{"compound": "Mg2LaZnP3", "space_group": "P63/mmc", "method": "DFT (PBEsol)", "B_0 [GPa]": 68}
{"compound": "ordered Ba0.5Ca0.5Ge2O5", "space_group": "P1", "method": "rigid-ion Morse (force field)", "remark": "doubtful", "B_0 [GPa]": 141}
{"compound": "SrIrGe2", "space_group": "R-3m", "method": "HSE12s", "B_0 [GPa]": 87}
{"compound": "ordered Sn0.25Ge0.125Si0.625", "space_group": "Pmm2", "method": "HISS", "B_0 [GPa]": 84}
{"compound": "Hf2AlN MAX phase", "method": "PET-OMat-S (machine-learned potential)", "B_0 [GPa]": 151}
{"compound": "ordered In0.25Ga0.25Al0.5Sb", "space_group": "P-42m", "method": "DFT-LDA", "B_0 [GPa]": 54}
{"compound": "Cu2InBSe4", "space_group": "I-4", "method": "DFT (PBEsol)", "B_0 [GPa]": 78}
{"compound": "TiWCu", "space_group": "P4/nmm", "method": "PET-OMat-S (machine-learned potential)", "B_0 [GPa]": 177}
{"compound": "MgBePb2As4", "space_group": "I-4", "method": "PET-OMAD-S (machine-learned potential)", "B_0 [GPa]": 49}
{"compound": "KRbSrZn2Se4", "space_group": "Cm", "method": "SevenNet-l3i5+D3(BJ) (machine-learned potential)", "B_0 [GPa]": 25}
{"compound": "ordered NiAl0.75In1.25", "space_group": "P-43m", "method": "DFT (PBEsol)", "B_0 [GPa]": 104}
{"compound": "GaAl4N2As3", "space_group": "I-4m2", "method": "DFT (PBEsol)", "B_0 [GPa]": 101}